Simulation summary

With r²SCANh, we obtain for Cs8In6Si7O26 in Cm a net magnetic moment of 0.00 μB/atom.
Calculations on monoclinic Al₂Ge₃N₄ in P2₁/m with r2SCAN yield a formation energy of -0.66 eV/atom.